Simulation summary

| Compound | Space group | System | Theory | Remark | Result |
|---|---|---|---|---|---|
| MgHg2 | I4/mmm | (001)-oriented surface, 8.8 Å thick film | PBE | doubtful: it includes the strain energy of another functional's geometry | surface energy γ 0.4 J/m2 |
| CoCu | P2/m | (001)-oriented surface, 6.1 Å thick film | r2SCAN | - | electronic DOS in a window of about ±0.2 eV centered on the Fermi energy 0.555 states/eV per atom; spin polarization around the Fermi energy -48.18 %; largest local magnetic moment (spin contribution) 1.935 μB |
| NaH | Fm-3m | (001)-oriented surface, 12.0 Å thick film | HSE06@PBE | - | calculated band-gap energy 4.1 eV |
| Ga2Al3P4As | R3m | (11-20) surface, 7.8 Å film | PBEsol | - | CBM depth below vacuum 4.4 eV |
| ZrMo2O8 | P-3m1 | sheet, 1 layer | PBE+D3(BJ) | - | ΔEf -2.3 eV/atom |
| Co3SeSi2S | R3m | neutral Co-on-Si antisite defect (Co_Si) (8-fold site), 28-site supercell, all Δμ = 0 relative to the elemental phases | PET-OMat-S (machine-learned potential) | - | defect formation energy 1.0 eV |
| Ti2CoNiSi8 | Cmmm | Mn incorporated on the Ti sublattice (Mn_Ti), 1 in every 4 substituted | PBE | - | substitution energy E_sub 1.2 eV |
| TiNb | Pm-3m | - | PBEsol | - | electronic DOS in a window of about ±0.4 eV centered on the Fermi energy 1.816 states/eV per atom |